Calculated properties

| formula | symmetry | method | result |
|---|---|---|---|
| FeCrScSi2 | Pbcm | DFT (r2SCAN) | calculated minimum direct band gap 0.25 eV |
| chalcopyrite AgTlSe2 | I-42d | PBE0 | calculated minimum direct band gap 0.63 eV; calculated density 6.67 g cm⁻³ |
| Bi2OCl2F2 | P-1 | hybrid DFT (HSE06) | calculated minimum direct band gap 4.75 eV |
| Rb2TeBr2Cl4 | I4/m | HSEsol | calculated minimum direct band gap 3.33 eV; calculated SOC-corrected band gap 2.85 eV; calculated density 3.50 g cm⁻³; energy above the convex hull of competing phases 1 meV per atom |